Crystal  Case  Theory  Remark  Result
coherent epitaxial film of Al₀.₂₅Ga₀.₇₅N on the (0001) surface of GaN  model's 80 Ga atoms bonded to four N in the GaN in a stack  PBEsol on HSE06 geometries  atoms' shifts narrowly missed their lab check; one small model of the interface; the alloy is an ordered stand-in  mean initial-state Ga 2p binding-energy shift (relative to the mean line inside the GaN) 0.00 eV; lowest initial-state Ga 2p binding-energy shift (relative to the mean line inside the GaN) -0.05 eV; highest initial-state Ga 2p binding-energy shift (relative to the mean line inside the GaN) 0.05 eV
a Si vacancy near the interface of Si4O5N2 on Si(001)  5.0 Å into the Si from interface 2, at a site bonded to 4 Si  TASK  one site in one model; one charge is only metastable; a nearby site is lower; a lower state of another sort isn't counted; the same calculation in HSE06 missed its lab check  transition level above valence band of Si (+2/0) -0.44 eV; transition level above valence band of Si (+1/0) -0.49 eV